an N dangling bond (backed by three Ga) with added F near the interface of SiO2 on the polar faces of GaN (1.0 Å into the GaN from interface 2, the N face, (000-1), of GaN against SiO2) was studied in HISS (remark: one site in one model; a lower structure may be missing; the passivant doesn't stay bonded at the defect; the defect moves or rebonds away from this site; the same calculation in HSE06 missed its lab check), where its transition level above valence band of GaN (0/-1) equals 2.00 eV and its transition level above valence band of GaN (-1/-2) equals 2.66 eV. F on N's site with added H near the interface of Si3N4 on the polar faces of GaN (1.2 Å into the GaN from interface 1, the Ga face, (0001), of GaN against Si3N4) was studied in DFT-r2SCAN (remark: one site in one model; its depth differs with its charge; the same calculation in HSE06 missed its lab check), where its transition level above valence band of GaN (+3/+1) equals 1.50 eV. Within DFT-r2SCAN, an O interstitial defect near the Al₂O₃–GaN(0001) interface (0.0 Å into the GaN from interface 2, the N face, (000-1), of GaN against Al2O3, bonded to 3 Ga at charge +2, bonded to 3 Al at charge -2) (remark: one site in one model; its depth differs with its charge; the same calculation in HSE06 missed its lab check) is found to have a transition level above valence band of GaN (0/-2) of 0.99 eV. nitrogen vacancy near the interface of (0001)-oriented GaN with HfO₂ (4.1 Å into the GaN from interface 1 (Ga-face (0001) GaN against HfO₂), site bonded to 4 Ga) was studied in TASK (remark: one site in one model; one charge is only metastable; the same calculation in HSE06 missed its lab check), where its transition level above valence band of GaN (+2/+1) equals -0.07 eV. Within TASK, nitrogen vacancy near the interface of (0001)-oriented GaN with Al₂SiO₅ (1.5 Å into the GaN from interface 1 (Ga-face (0001) GaN against Al₂SiO₅), site bonded to 4 Ga) (remark: one site in one model; one charge is only metastable; a charge may be bound only by the small cell; the same calculation in HSE06 missed its lab check) is found to have a transition level above valence band of GaN (-1/-2) of 4.16 eV and a transition level above valence band of GaN (-2/-3) of 3.96 eV. Within DFT-r2SCAN, Ga vacancy near the pseudomorphic Al₀.₂₅Ga₀.₇₅N/GaN(0001) interface (depth 3.6 Å in GaN, interface 1 = Ga-polar (0001) GaN meeting Al₀.₂₅Ga₀.₇₅N, 4 N nearest neighbours) (remark: one site in one model; the same calculation in HSE06 missed its lab check) is found to have a transition level above valence band of GaN (0/-1) of 0.95 eV, a transition level above valence band of GaN (-1/-2) of 1.34 eV and a transition level above valence band of GaN (-2/-3) of 1.74 eV.